Calculated properties

1. amorphous SiO<sub>2</sub> surface bearing 4.1 OH groups per nm², reaction [C2H3O2]* + Ru(EtCp)(NC4H4) → EtCp* + [C2H3O2]Ru(NC4H4) (Ru(EtCp)(NC4H4) = (ethylcyclopentadienyl)(pyrrolyl)ruthenium) at a full inhibitor layer of acetic acid (bound by AcOH + OH* → C2H3O2* + H2O; 3.4 per nm²), less one molecule per cell,, 1.45 nm² surface unit cell, gas-phase pressure of 10 Pa: transition-state theory on r2SCAN+rVV10 (remark: not checked against measurements; from a constrained structure, not a true saddle; one patch of a glass that a learned potential made; the slab has a lower form; with estimated vibrations) log10 of the net rate per site in s⁻¹, ignoring competing reactions (150 °C) -32.6, log10 of the net rate per site in s⁻¹, ignoring competing reactions (250 °C) -26.7, log10 of the net rate per site in s⁻¹, ignoring competing reactions (350 °C) -22.7
2. amorphous Si3N4 with 4.3 NH2 and 4.3 NH per nm², reaction CHO2* + H* → H2 + CO2* at a full inhibitor layer of HCOOH (bound by HCOOH + NH2* → CHO2* + NH3; 4.3 per nm²), 1.16 nm² cell: transition-state theory on r2SCAN+rVV10 (remark: this method missed its lab check on layers' densities and losses; its edge-sharing tetrahedra may be unusually reactive; one patch of a glass that a learned potential made; the loss may only thin the layer; the slab has a lower form) log10 of the net rate per site in s⁻¹, ignoring competing reactions (150 °C) -28.2, log10 of the net rate per site in s⁻¹, ignoring competing reactions (250 °C) -20.2, log10 of the net rate per site in s⁻¹, ignoring competing reactions (350 °C) -14.8, log10 of the net rate per site in s⁻¹, ignoring competing reactions (450 °C) -10.8
3. amorphous Al<sub>2</sub>O<sub>3</sub> surface bearing 7.2 OH groups per nm², reaction [C4H9O3P]H* + Mo(NtBu)2(NMe2)2 → [C4H9O3P]Mo(NtBu)2(NMe2)* + HNMe2 (Mo(NtBu)2(NMe2)2 = bis(tert-butylimido)bis(dimethylamido)molybdenum) at a full inhibitor layer of butylphosphonic acid (bound by BuPO3H2 + OH* → PC4H10O3* + H2O; 5.4 per nm²), 1.11 nm² surface unit cell, gas-phase pressure of 10 Pa: transition-state theory on optB88-vdW//r2SCAN+rVV10 (remark: not checked against measurements; a chelated product may be lower; crowded by its periodic images; one patch of a glass that a learned potential made; the reference layer relaxed to a lower form; the slab has a lower form; with estimated vibrations) log10 of the net rate per site in s⁻¹, ignoring competing reactions (150 °C) -3.7, log10 of the net rate per site in s⁻¹, ignoring competing reactions (250 °C) -3.6, log10 of the net rate per site in s⁻¹, ignoring competing reactions (350 °C) -3.6
4. clean Cu(111) surface, reaction [C6H4N3]* + Ru(EtCp)2 → EtCp* + [C6H4N3]Ru(EtCp)* (Ru(EtCp)2 = bis(ethylcyclopentadienyl)ruthenium) at a full inhibitor layer of benzotriazole (bound by benzotriazole → C6H4N3* + ½ H2; 4.7 per nm²), 1.48 nm² surface unit cell, gas-phase pressure of 10 Pa: transition-state theory on r2SCAN+rVV10 (remark: not checked against measurements; a surface atom is drawn up, over an unknown barrier; from a constrained structure, not a true saddle; the final products' energy is unknown; with estimated vibrations) log10 of the net rate per site in s⁻¹, ignoring competing reactions (150 °C) -69.4, log10 of the net rate per site in s⁻¹, ignoring competing reactions (250 °C) -56.3, log10 of the net rate per site in s⁻¹, ignoring competing reactions (350 °C) -47.3
5. bare W(110), reaction [C2H3O2]* + AlMe3 → Me* + [C2H3O2]AlMe2* (AlMe3 = trimethylaluminium) at a full inhibitor layer of acetic acid (bound by AcOH → C2H3O2* + ½ H2; 7.4 per nm²), 1.48 nm² cell, gas at 10 Pa: transition-state theory on rev-vdW-DF2//r2SCAN+rVV10 (remark: not checked against measurements; from a constrained structure, not a true saddle; the product can fall back, so it assumes a further step that takes 1 s; the top may be a constrained point on the way into the layer; with estimated vibrations) log10 of the net rate per site in s⁻¹, ignoring competing reactions (150 °C) -24.2, log10 of the net rate per site in s⁻¹, ignoring competing reactions (250 °C) -22.5, log10 of the net rate per site in s⁻¹, ignoring competing reactions (350 °C) -21.3
6. clean Ru(0001) surface, reaction [C8H10N]* + Hf(NMe2)4 → NMe2* + [C8H10N]Hf(NMe2)3* (Hf(NMe2)4 = tetrakis(dimethylamido)hafnium) at a full inhibitor layer of N,N-dimethylaniline (bound by PhNMe2 → C8H10N* + ½ H2; 1.9 per nm²), 1.57 nm² surface unit cell, gas-phase pressure of 10 Pa: transition-state theory on rev-vdW-DF2//r2SCAN+rVV10 (remark: not checked against measurements; a structure isn't fully relaxed; from a constrained structure, not a true saddle; the final products' energy is unknown; with estimated vibrations) log10 of the net rate per site in s⁻¹, ignoring competing reactions (150 °C) -47.3, log10 of the net rate per site in s⁻¹, ignoring competing reactions (250 °C) -39.5, log10 of the net rate per site in s⁻¹, ignoring competing reactions (350 °C) -34.2
7. bare C54-TiSi<sub>2</sub>(001) slab, reaction BuSH → SBu* + H* (by S-H scission; BuSH = butanethiol), 1.57 nm² surface unit cell, gas-phase pressure of 10 Pa: transition-state theory on optB88-vdW//r2SCAN+rVV10 (remark: r2SCAN+rVV10 missed its lab check on sticking probabilities; assumes that the H is carried off; the slab has a lower form) log10 of the net rate per site in s⁻¹, ignoring competing reactions (150 °C) 4.4, log10 of the net rate per site in s⁻¹, ignoring competing reactions (250 °C) 4.4, log10 of the net rate per site in s⁻¹, ignoring competing reactions (350 °C) 4.3, log10 of the net rate per site in s⁻¹, ignoring competing reactions (450 °C) 4.3
8. clean Mo(110) surface, reaction Mo(PhEt)2 → Mo(PhEt)* + PhEt* (Mo(PhEt)2 = bis(ethylbenzene)molybdenum) at a full inhibitor layer of ethanol (bound by EtOH → C2H5O* + ½ H2; 5.9 per nm²), 1.54 nm² surface unit cell, gas-phase pressure of 10 Pa: transition-state theory on r2SCAN+rVV10 (remark: not checked against measurements; a by-product's leaving isn't counted; from a constrained structure, not a true saddle; the inhibitors move aside, over an unknown barrier; the top may be a constrained point on the way into the layer; with estimated vibrations) log10 of the net rate per site in s⁻¹, ignoring competing reactions (150 °C) -38.8, log10 of the net rate per site in s⁻¹, ignoring competing reactions (250 °C) -31.6, log10 of the net rate per site in s⁻¹, ignoring competing reactions (350 °C) -26.6
9. amorphous HfO<sub>2</sub> surface bearing 6.7 OH groups per nm², reaction OH* + BuCCH → C6H9* + H2O (BuCCH = 1-hexyne), 1.19 nm² surface unit cell, gas-phase pressure of 10 Pa: transition-state theory on HSE06-D3(BJ)//r2SCAN+rVV10 (remark: r2SCAN+rVV10 missed its lab check on sticking probabilities; one patch of a glass that a learned potential made) log10 of the net rate per site in s⁻¹, ignoring competing reactions (150 °C) -1.8, log10 of the net rate per site in s⁻¹, ignoring competing reactions (250 °C) -0.8, log10 of the net rate per site in s⁻¹, ignoring competing reactions (350 °C) -0.4, log10 of the net rate per site in s⁻¹, ignoring competing reactions (450 °C) -0.3
10. Cu<sub>2</sub>O(100) surface bearing 5.6 bridging OH groups per nm², representing the native oxide of copper, reaction Hf(OiPr)4 → Hf(OiPr)3* + OiPr* (with further changes of bonds; Hf(OiPr)4 = tetraisopropoxohafnium), 1.43 nm² surface unit cell, gas-phase pressure of 10 Pa: transition-state theory on rev-vdW-DF2//r2SCAN+rVV10 (remark: this method missed its lab check on sticking probabilities; a lower path may exist; crowded by its periodic images; includes a rearrangement of the surface; other bonds change too; the product can fall back, so it assumes a further step that takes 1 s; with estimated vibrations) log10 of the net rate per site in s⁻¹, ignoring competing reactions (150 °C) -2.5, log10 of the net rate per site in s⁻¹, ignoring competing reactions (250 °C) -5.4, log10 of the net rate per site in s⁻¹, ignoring competing reactions (350 °C) -7.4, log10 of the net rate per site in s⁻¹, ignoring competing reactions (450 °C) -8.8